DFT results

monoclinic HfO2 (P21/c), Mn on Hf's site, charge 0, spin 3/2, about C1 symmetry, nucleus: O with 1 Mn at 1.84 Å and 2 Hf at 2.09 to 2.15 Å, 1.84 Å from the atom with the most spin / HSE / spin-up minus spin-down p occupation in the atom's PAW sphere: -0.007 electrons
beta-Si3N4 (P63/m), Zn on Si's site, charge 0, spin 1, about Cs symmetry, nucleus: N with 2 Si at 1.66 to 1.67 Å and 1 Zn at 1.89 Å, 3.17 Å from the atom with the most spin, mean of 2 alike / HSE / spin-up minus spin-down p occupation in the atom's PAW sphere: 0.033 electrons
α-Al$_2$O$_3$, Mg on the Al site complexed with an Al vacancy, charge -1, spin 1/2, about C1 symmetry, nucleus: O with 4 Al at 1.85 to 2.08 Å, 2.28 Å from the atom with the most spin / HSE (remark: the ground state is unsure) / spin-up minus spin-down p occupation in the atom's PAW sphere: 0.123 electrons
quartz (SiO$_2$) (P3$_2$21, no. 154), Sn on the Si site complexed with an O interstitial, charge +2, spin 1, about C1 symmetry, nucleus: O with 2 Si at 1.57 to 1.65 Å, 3.43 Å from the atom with the most spin / HSE / spin-up minus spin-down p occupation in the atom's PAW sphere: 0.014 electrons
wurtzite GaN (P63mc), B on Ga's site, charge +1, spin 1/2, about C3v symmetry, nucleus: N with 4 Ga at 1.94 to 1.95 Å, 2.98 Å from the atom with the most spin, mean of 3 alike / HSE / spin-up minus spin-down p occupation in the atom's PAW sphere: 0.032 electrons
HfZrO$_4$ (Pc, no. 7), O vacancy, polar orthorhombic phase, Hf and Zr in alternate (001) planes, charge +1, spin 1/2, on the O site with 1 Hf and 2 Zr at a mean 2.11 Å, about C1 symmetry, nucleus: O with 2 Zr at 2.06 to 2.13 Å and 1 Hf at 2.15 Å, 2.13 Å from the atom with the most spin / HSE / spin-up minus spin-down p occupation in the atom's PAW sphere: 0.013 electrons
zincite (ZnO), Se on the O site, charge +1, spin 1/2, about C1 symmetry, nucleus: O with 4 Zn at 1.95 to 1.99 Å, 3.27 Å from the atom with the most spin / HSE / spin-up minus spin-down p occupation in the atom's PAW sphere: 0.058 electrons
HfSiO$_4$ (I4$_1$/amd, no. 141), P on the Si site, charge -2, spin 1/2, about C1 symmetry, nucleus: O with 1 Si at 1.67 Å and 2 Hf at 2.10 to 2.12 Å, 2.72 Å from the atom with the most spin / HSE (remark: this charge is never the stable one) / spin-up minus spin-down p occupation in the atom's PAW sphere: 0.008 electrons